Simulation summary

Task: estimate the r²SCAN result for GaAlMg2Li2O6 (C2).
Answer: formation energy -2.67 eV/atom